Simulation summary

Within DFT-HSE06, intermetallic Ta4FeRh (P4/mcc) is found to have a computed energy gap of 0.00 eV.

the calcium vanadium oxide Ca3V2O8 (R-3m) was studied in DFT-PBEsol, where its computed energy gap equals 3.39 eV. Measurements on Ca3V2O8 (R3c) find an optical gap of 3.5 eV (fundamental absorption boundary, optical absorption).

Within rev-vdW-DF2+U, an isolated sheet of manganese platinum selenide MnPtSe4 (C2/m) (1 layer) (remark: not the ground state) is found to have a computed energy gap of 0.00 eV.

MgSiPAs (Cc) was studied in DFT-HSE06, where its computed energy gap equals 1.86 eV.

Within HSE12, Cd2HgSeTe2 (Cmc21) is found to have a computed energy gap of 1.25 eV.

The (010) surface of SrSn2Te3 (C2/m) (13.7 Å film) was studied in DFT-PBEsol, where its computed energy gap equals 0.21 eV.

B3 LiCl was studied in DFT-HSE06, where its computed energy gap equals 7.36 eV. Measurements on LiCl (NaCl structure, Fm-3m) find a band gap of 9.4 eV.

the (100) Mg2ZnSSe2 surface (Cmc21) (18.5 Å film) was studied in DFT (LDA), where its computed energy gap equals 2.34 eV.

Within HISS, Mn3Fe4 (C2/m) is found to have a computed energy gap of 0.00 eV.

Within sX-LDA, the magnesium aluminum telluride MgAl2Te4 (Ama2) is found to have a computed energy gap of 1.29 eV.

Within DFT-PBEsol, a (0001)-oriented surface of yttrium platinum phosphide Y2Pt6P (R-3m) (22.7 Å film) is found to have a computed energy gap of 0.00 eV.

Within DFT-r2SCAN, intermetallic TaRuNiPt (Pmmm) is found to have a computed energy gap of 0.00 eV.